Calculated properties

4H-SiC, P–Ti defect pair (PSi–TiSi), 4H polytype, charge 0, spin 1/2, on the quasi-cubic site of Si and the quasi-cubic site of Si, about C1 symmetry, nucleus: Si with 4 C at 1.84 to 1.89 Å, 3.09 Å from the atom with the most spin by hybrid DFT (HSE06) (remark: the isotropic part lacks core polarization) → eigenvalue of A(²⁹Si) closest to zero -22.5 MHz, ²⁹Si principal hyperfine coupling constant (intermediate in magnitude) -22.9 MHz, largest-magnitude principal value of the ²⁹Si hyperfine tensor -28.0 MHz
gaseous ZrBr2, name: zirconium dibromide by binary-encounter-Bethe (BEB) theory on G0W0 levels//ωB97X-D3(BJ) (remark: not checked against measurements) → Maxwellian EII rate coefficient at kT_e = 2 eV 9.6e-16 m³/s, Maxwellian EII rate coefficient at kT_e = 3 eV 6.1e-15 m³/s, Maxwellian EII rate coefficient at kT_e = 5 eV 3.1e-14 m³/s, Maxwellian EII rate coefficient at kT_e = 10 eV 1.3e-13 m³/s
Mo3Si (Pm-3n), dissolved Cu, element-rich limits at μi = μi(pure element) or where a vacancy formation energy reaches zero, other compounds neglected by RPBE on r2SCAN geometries (remark: not checked against measurements) → Mo-rich equilibrium activation enthalpy of interstitial diffusion, with its most stable site as the zero of energy 5.80 eV, Si-rich equilibrium activation enthalpy of interstitial diffusion, with its most stable site as the zero of energy 4.58 eV
a-GaZnO (Ga:Zn = 2:1), O atom (bonded to 2 Ga and 1 Zn; 3.14 Å from the defect) at interstitial H (charge -1; as H on metal; nearest metals Ga at 1.6 Å, Zn at 2.1 Å, Zn at 2.8 Å, Ga at 2.9 Å and Zn at 3.5 Å) by HSE06 on r2SCAN geometries (remark: such values missed their lab check; a learned potential made the glass; usually not the lowest form at this charge; includes a lasting rearrangement of the glass) → nuclear quadrupole coupling constant C_Q of ¹⁷O 5.43 MHz
a-InGaO (In:Ga = 3:1), H atom (of a hydroxyl; nearest O at 0.973 and 2.40 Å; its O has In at 2.16 Å (which has 6 O), In at 2.24 Å (4 O)) at interstitial H (charge -1; as a hydroxyl; nearest metals In at 2.5 Å, Ga at 2.7 Å, In at 2.8 Å, In at 2.8 Å and In at 3.1 Å) by DFT (r2SCAN) (remark: such values missed their lab check, which had only other elements; a learned potential made the glass; metals trap two of the electrons, and in HSE06 such forms are almost never as stable as charge +1) → C_Q(²H) 0.278 MHz, EFG asymmetry parameter η 0.03
the gas-phase reaction Hf(CH3O)(MeCp)2(CH3) + HOSiH2OSiH2OH → Hf(OSiH2OSiH2OH)(CH3O)(MeCp)(CH3) + MeCpH, path: direct proton transfer from the second OH; second reactant: a molecular model of a pair of neighbouring silanols; surface modeled: silica; MeCpH: 1-methylcyclopentadiene by ωB97M-V//ωB97X-D3(BJ) (remark: not checked against measurements; part of the path wasn't followed, so the barrier may be higher) → TS enthalpy at 298 K relative to separated reactants (singlet pathway, step 2 of 2) 13.7 kJ mol⁻¹
low-density a-InGaZnO4 (ρ = 4.75 g/cm³), O atom (bonded to 2 In and 1 Ga; 3.30 Å from the defect) (the lower in coupling of 2 such) at an O vacancy (charge 0; the missing O was bonded to 2 In and 1 Ga; nearest metals In at 1.5 Å, Ga at 1.7 Å, Zn at 2.5 Å, In at 2.7 Å and Ga at 3.0 Å) by HSE06 on r2SCAN geometries (remark: such values missed their lab check; a learned potential made the glass; includes a lasting rearrangement of the glass) → nuclear quadrupole coupling constant C_Q of ¹⁷O 4.58 MHz
a parallel bilayer of GaS sliding from AbbA BccB to AbbA CaaC stacking, under a vertical pressure of 2 GPa, sites lettered from the bottom, anions in capitals by rev-vdW-DF2 (remark: the same calculation in r2SCAN+rVV10 missed its lab check) → shear domain wall width (Frenkel-Kontorova model) 2.95 nm
diamond cubic Si (Fd-3m), As on Si's site next to interstitial Si, net spin 1 μB at charge +2 and 0 μB at charge +1, in a metastable form at charge +1 by hybrid DFT (HSE06) (remark: one charge is never the lowest (negative U); it has rearranged away from the named sites; the pair isn't bound at some charges) → configuration coordinate displacement ΔQ for the +2/+1 transition 2.62 amu^½ Å, maximum displacement of any atom between the q = +2 and q = +1 geometries 0.47 angstrom
SiH2Cl2(ad) → SiHCl2(ad) + H(ad) on RuSi(110) (CsCl prototype, Ru/Si-terminated) with Ru precoverage 16.5 nm⁻², cell cross-section 0.97 nm^2 by harmonic transition-state theory on r2SCAN+rVV10//rev-vdW-DF2 (remark: the same calculation in rev-vdW-DF2 missed its lab check on clean surfaces' barriers; the surface itself rearranges; the program warned about an electronic state; no saddle was found on the path; further bonds break past the saddle) → log10 of the fraction of gas-phase collisions with the surface that lead to reaction at 300 °C 0.0
an adlayer of CuCp on Al/Cu-terminated θ-CuAl2(101), 1.88 nm² cell by r2SCAN+rVV10//rev-vdW-DF2 (remark: not checked against measurements; at best metastable in rev-vdW-DF2) → average formation energy per adsorbate at a coverage of 1.6 nm⁻², relative to bulk Cu and gas-phase CH4 and H2 5.77 eV, average formation energy per adsorbate at a coverage of 2.1 nm⁻², relative to bulk Cu and gas-phase CH4 and H2 5.83 eV, average formation energy per adsorbate at a coverage of 3.7 nm⁻², relative to bulk Cu and gas-phase CH4 and H2 6.08 eV
O-vacancy defect near the interface of an amorphous Hf0.5Zr0.5O2 film on amorphous SiO2, 1.9 Å into the amorphous Hf0.5Zr0.5O2 from interface 1, total charge +1, reaction: H in the O vacancy → the vacancy + H on a nearby anion by r2SCAN + harmonic transition-state theory (remark: one path at one site in one model; only H's modes are counted; no tunnelling; not checked against measurements) → hydrogen-to-deuterium isotope effect on the forward reaction rate at 125 °C 1.8, hydrogen-to-deuterium isotope effect on the forward reaction rate at 400 °C 1.6
interstitial O near the interface of amorphous Al2O3 on amorphous In3GaZn2O8, 1.5 Å into the amorphous Al2O3 from interface 2, bonded to 2 O at charge +2, bonded to 2 Al + 1 Ga at charge -2 by TASK (remark: one site in one model; not converged with the cell's size; its depth differs with its charge; the same calculation in HSE06 missed its lab check) → effective electron correlation energy, U_eff, of the defect in charge state +1 0.69 eV
ligand-exchange pathway from InF3 + BCl3 to InClF2 + BCl2F in the gas phase by ωB97M-V//ωB97X-D3(BJ) (remark: not checked against measurements) → H(products) − H(reactants) at 298 K -122.3 kJ mol⁻¹, Gibbs free energy of the products relative to the reactants at 100 °C and 1 bar -128.2 kJ mol⁻¹, Gibbs free energy of the products relative to the reactants at 200 °C and 1 bar -129.7 kJ mol⁻¹, Gibbs free energy of the products relative to the reactants at 300 °C and 1 bar -131.1 kJ mol⁻¹, Gibbs free energy of the products relative to the reactants at 400 °C and 1 bar -132.4 kJ mol⁻¹
bare (110) surface of RuAl, ordered monolayer of the alkyne C6H10 (R-C≡CH → RCC* + ½ H2, R = butyl), surface density 5.32 molecules per nm², 2 in each cell by rev-vdW-DF2 (remark: r2SCAN+rVV10's magnetism here may be an artefact) → number of gauche defects in the chains 0 per cell, average number of bonds to the surface 5 per molecule, average adsorbate–substrate bond length d(C–Al) 2.21 angstrom, average adsorbate–substrate bond length d(C–Ru) 2.10 angstrom
Mo substituting for Si at the (114)[1-10] symmetric tilt grain boundary in C11b WSi2, one solute atom per 0.82 nm² by DFT (r2SCAN) (remark: not checked against measurements; the fracture surfaces are metastable) → change in ideal work of separation per segregant atom, Rice-Wang thermodynamic model, segregant remaining at its as-fractured site (negative if embrittling) 0.73 eV, segregation-induced change in ideal work of fracture per unit area, solute staying at its as-cleaved site 0.14 J/m2, surface segregation energy from a substitutional site in bulk WSi2, solute left at its as-cleaved site (negative if bound) -2.47 eV
α-cristobalite SiO2(101) surface with 4.9 single silanol groups per nm², Ta atom (in C8H24N4O3Ta; bonded to 4 N and O, and to O of the surface) of the adsorbed product of the step O-Ta(NMe2)4* + O3 → O-Ta(NMe2)3(NMeCH2-OOOH)* (earlier: Ta(NMe2)5 binds at O-H and loses NMe2 as HNMe2), 0.61 nm⁻² coverage by r2SCAN ΔSCF on r2SCAN+rVV10 geometries (remark: not checked against measurements; the product may have lower forms; less sure for a transition metal in a compound) → chemical shift of the Ta 4f7/2 binding energy relative to Ta bonded to 5 N in gaseous Ta(NMe2)5 1.23 eV, initial-state part of the Ta 4f7/2 shift (relative to Ta bonded to 5 N in gaseous Ta(NMe2)5) 1.73 eV, final-state (screening) part of the Ta 4f7/2 shift (relative to Ta bonded to 5 N in gaseous Ta(NMe2)5) -0.50 eV
hydroxylated (-111) surface of monoclinic HfO2 (2.3 terminal OH/nm², 2.3 bridging OH/nm², 2.3 H2O/nm²), In atom (in C2H6In; bonded to 2 C, and to 2 O of the surface) of the adsorbed product of the step O-H* + InMe3 → O-InMe2* + CH4, 0.76 nm⁻² coverage by PBEsol ΔSCF on r2SCAN+rVV10 geometries (remark: not checked against measurements; the product may have lower forms) → In 3d5/2 core-level shift vs. In bonded to 3 C in gas-phase TMIn -1.12 eV
the gas-phase ligand exchange Rh(EtCp)(cod) + Al(CH3)3 → Rh(CH3)(cod) + Al(EtCp)(CH3)2, cod: 1,5-cyclooctadiene by PBE0-D3(BJ)//ωB97X-D3(BJ) (remark: not checked against measurements) → TS enthalpy at 298 K relative to separated reactants (singlet pathway, step 1 of 2) 71.9 kJ mol⁻¹
In_Mg-doped MgZnO2 (Pmc2_1, 3.12% of Mg sites, 6.6×10^20 cm^-3), ordered alloy, periodic dopants in charge state q = 0, undoped lattice parameters from r2SCAN, w/o SOC by DFT (r2SCAN) (remark: not checked against measurements) → dopant scattering strength for electrons 0.78 eV from the band edge at scattering vector 0.56 Å⁻¹, as rms matrix element times cell volume 260 eV Å³
monoclinic ZrO2, Ge–vacancy defect pair (GeZr–VO), charge +1, spin 1/2, on the O site with 3 Zr at a mean 2.09 Å, about C1 symmetry, nucleus: O with 3 Zr at 2.04 to 2.21 Å, 2.81 Å from the atom with the most spin by hybrid DFT (HSE06) (remark: this charge is never the stable one) → oxygen-17 hyperfine interaction tensor eigenvalue closest to zero -24.2 MHz, intermediate-magnitude principal value of the ¹⁷O hyperfine tensor -24.3 MHz, largest-magnitude principal value of the ¹⁷O hyperfine tensor -48.1 MHz, core-polarization contribution to the ¹⁷O isotropic hyperfine coupling constant 6.17 MHz
zinc-blende GaAs, Zn–vacancy defect pair (ZnGa–VGa), total spin moment of 2 μB in the 0 charge state and 1 μB in the -1 charge state by DD-r2SCAN (remark: the same atoms are lower as another defect; it has rearranged away from the named sites; such values missed their lab check) → Franck–Condon relaxation energy in charge state -1 after a vertical transition from charge state 0 0.68 eV
Ta (Im-3m), In on Ta's site at the 1/2⟨111⟩ 71° mixed dislocation, dislocation with b = 1/2⟨111⟩ lying along ⟨111⟩ in the (110) slip plane, defect–image distance 8.5 Å along the line by DFT (PBEsol) (remark: the same calculation in r2SCAN missed its lab check) → defect–dislocation binding energy, positive for attraction 0.11 eV
substrate-free HfO2 film with a thickness of 6 cation layers, cut parallel to the (111) plane of the polar Pca21 crystal, polar along c, 1×2 in-plane supercell, 2 ion pairs adsorbed (OH⁻ on the positive side, H⁺ on the negative side), 2 substitutional lanthanum on hafnium sites and 1 oxygen vacancy per 90 Å² supercell, dopants in the cation plane nearest the negative polar surface by r2SCAN+rVV10 (remark: not checked against measurements; includes a lasting rearrangement of the host; sensitive to the arrangement of H; the k-mesh can miss a band edge) → ionisation energy of the positively polarised face 6.51 eV, IP (P⁻ surface) 5.54 eV, EA (positive polar face) 2.17 eV, E_vac − E_CBM at the negative polar face 1.20 eV, theoretical bandgap energy (counting any surface states) 4.3 eV
diffusion of the pair of substitutional Mo and a vacancy on Si sites in bulk fluorite NiSi2 by RPBE (remark: not checked against measurements; not relaxed in its magnetic state) → Em 2.34 eV
diffusion of host Ru atoms along the [1-210](10-13) STGB of HCP ruthenium by DFT (PBEsol) (remark: the same calculation in r2SCAN missed its lab check) → activation energy for diffusion along [1-210] (including any defect formation energy) 3.15 eV, activation energy for diffusion along [30-3-2] (including any defect formation energy) 4.93 eV, minimum activation energy over directions, referenced to bulk diffusion -2.41 eV
C-type Sc2O3, Mg–vacancy defect pair (MgSc–VO), charge -1, on the Sc site with 6 O at 2.12 Å, atom: Sc with 5 O at 2.07 to 2.17 Å, 2.1 Å from the defect by r2SCAN ΔSCF (remark: such values missed their lab check, which had only other elements) → Sc 2p XPS chemical shift vs. the equivalent site in the defect-free crystal -1.67 eV, Sc 2p XPS chemical shift vs. the mean of all scandium sites in the defect-free crystal -1.69 eV, initial-state Sc 2p binding-energy shift with respect to the corresponding site in the pristine crystal -0.66 eV, final-state contribution to the Sc 2p core-level shift relative to the same site in the perfect crystal -1.01 eV
O2 adsorbed on a fluorinated anatase TiO2(001) surface with 4.7 F per nm² in terminal (singly coordinated) sites, molecular adsorption, coverage 0.78 nm⁻² by ωB97M-V//r2SCAN+rVV10 (remark: not checked against measurements; the real surface's reconstruction is left out) → adsorption energy, negative when adsorption is favourable -0.16 eV
a-InZnO (In:Zn = 1:3), Zn atom (bonded to 4 O; 2.50 Å from the defect) at interstitial H (charge +1; as a hydroxyl; nearest metals Zn at 2.2 Å, Zn at 2.5 Å, In at 2.7 Å, In at 2.8 Å and Zn at 2.8 Å) by HSE06 on r2SCAN geometries (remark: such values missed their lab check; a learned potential made the glass) → C_Q (e²qQ/h) of ⁶⁷Zn 19.7 MHz
clean Ge(001)-2×1, strained by −3.0% in its plane, neutral S atom on Ge's site, 1.20 nm² cell by HSE06-D3(BJ)//r2SCAN+rVV10 (remark: r2SCAN+rVV10 missed its lab check; its electronic state is in doubt) → segregation energy to the first (top) atomic layer from the 9th (negative = energetically favored) -3.47 eV, second-layer (first subsurface layer) segregation energy, referenced to the ninth layer, negative if favourable -2.03 eV, layer-9-to-layer-3 segregation energy, beneath-dimer-row position, negative values favour segregation -1.64 eV, segregation energy from the ninth to the fourth atomic layer (between the dimer rows), negative if favourable -0.65 eV, E(layer 6) − E(layer 9) -0.17 eV
(0001) surface of β-Si3N4 with NH2 and NH coverages of 6.0 and 6.0 nm⁻², N atom (in Cl2H3N2Si; bonded to H, N and Si) of the adsorbed product of the step N-SiCl3* + N2H4 → N-SiCl2(NHNH2)* + HCl (earlier: SiCl4 binds at N-H and loses Cl as HCl), 0.67 nm⁻² coverage by HSE06 ΔSCF on r2SCAN+rVV10 geometries (remark: not checked against measurements; the product may have lower forms) → N 1s binding energy minus that of N bonded to 2 H and N in gaseous N2H4 -2.00 eV
amorphous Ga-Zn oxide (Ga:Zn = 1:5), O atom (bonded to 1 Ga and 2 Zn at 1.81 to 1.92 Å), defect-free, quenched sample 4 by HSE06 on r2SCAN geometries (remark: such values missed their lab check; a learned potential made the glass) → nuclear quadrupole coupling constant C_Q of ¹⁷O -4.55 MHz